palladium iridium telluride Pd2IrTe4 (No. 12) by r²SCAN -> Ir quadrupolar coupling constant CQ (absolute value) 66.9 MHz, highest pure quadrupole resonance frequency of iridium 35.5 MHz
potassium chromium vanadium selenide KCr4VSe8 (No. 2) by r²SCAN -> E_coh 3.80 eV atom⁻¹, ρ 5.04 g/cm³